Formula & Space group & Theory & Incompressibility [GPa] \\
\hline
PtSiP2 & P-4m2 & DFT-LDA & 130 \\
La2ZnSi & Pmc21 & DFT (PBEsol) & 58 \\
NiAuAgIn2 & P3m1 & DFT (PBEsol) & 105 \\
Sc$_3$SiTe$_2$ & Immm, #71 & PET-OMAD-S (machine-learned potential) & 71 \\